Computed values

r2SCAN+rVV10 gives a neutral Se vacancy in Lu2ZnSe4 (space group P63mc, no. 186) (Se-rich) a defect formation energy of 3.91 eV.

r²SCAN gives a neutral O vacancy in Sc6IrO12 (space group R-3, no. 148) (O-rich) a defect formation energy of 2.30 eV.

r²SCAN gives a neutral O vacancy in Cu3Nb4O12 (space group Im-3, no. 204) (O-rich) a defect formation energy of 4.32 eV.

r²SCAN gives a neutral In vacancy in La2Pt4In3 (space group Cmce) (In-rich) a defect formation energy of 1.56 eV.

r²SCAN predicts that a neutral Ni vacancy in NiRuSb6 (space group Pn-3, no. 201) (Ni-rich) has a defect formation energy of 2.56 eV.

r²SCAN gives a neutral Mg vacancy in wurtzite magnesium sulfide (space group P63mc, no. 186) (Mg-rich) a defect formation energy of 6.75 eV.

r²SCAN predicts that a neutral Cu vacancy in K6Cu3MnTa2Se4S8 (space group Fddd, no. 70) (Cu-rich) has a defect formation energy of 1.66 eV.

r2SCAN+D4 predicts that a neutral Se vacancy in GeSe (space group Ama2) (Se-rich) has a defect formation energy of 2.25 eV.

r²SCAN predicts that a neutral Ga vacancy in Zr6IrGa2 (space group P-62m, no. 189) (Ga-rich) has a defect formation energy of 3.45 eV.

HSE predicts that a neutral O vacancy in TiAs2O5 (space group P-421m) (O-rich) has a defect formation energy of 2.83 eV.

r²SCAN gives a neutral Zr vacancy in LiScHf4Zr15O39 (space group P1, no. 1) (Zr-rich) a defect formation energy of 1.40 eV.

r²SCAN gives a neutral O vacancy in NbSbO5 (space group P21/c, no. 14) (O-rich) a defect formation energy of 2.76 eV.

r²SCAN gives a neutral Co vacancy in ScMn2Co2Ni2SnSb2 (space group I-4m2) (Co-rich) a defect formation energy of 0.10 eV.

r²SCAN predicts that a neutral Al vacancy in Sc2AlN (space group P63/mmc, no. 194) (Al-rich) has a defect formation energy of 1.93 eV.

r²SCAN predicts that a neutral O vacancy in KBa3Sr2Mn6O18 (space group P63/mcm, no. 193) (O-rich) has a defect formation energy of 0.43 eV.

r2SCAN+U predicts that a neutral O vacancy in Bi17W3O34 (space group P1) (O-rich) has a defect formation energy of 3.11 eV.

r2SCAN+rVV10 gives a neutral S vacancy in Lu2Zr3S9 (space group R-3m, no. 166) (S-rich) a defect formation energy of 4.19 eV.

r2SCAN+rVV10 gives a neutral Te vacancy in In3Te2Se2 (space group C2/m, no. 12) (Te-rich) a defect formation energy of 1.53 eV.

r²SCAN gives a neutral Fe vacancy in Fe2NiAl3 (space group Pmmm, no. 47) (Fe-rich) a defect formation energy of 0.74 eV.

GGA-PBEsol predicts that a neutral Al vacancy in chromium aluminum carbide MAX phase (Al-rich) has a defect formation energy of 2.18 eV.

r²SCAN predicts that a neutral Fe vacancy in FeNiPt (space group Cmmm, no. 65) (Fe-rich) has a defect formation energy of 1.33 eV.

r²SCAN gives a neutral Mn vacancy in GdMnBi2 (space group P4/nmm, no. 129) (Mn-rich) a defect formation energy of 0.23 eV.

r²SCAN gives a neutral O vacancy in La8ScTi3Ru4O24 (space group P-1, no. 2) (O-rich) a defect formation energy of 4.80 eV.

r2SCAN+rVV10 gives a neutral Cu vacancy in Tl2CuVSe4 (space group C2, no. 5) (Cu-rich) a defect formation energy of 1.28 eV.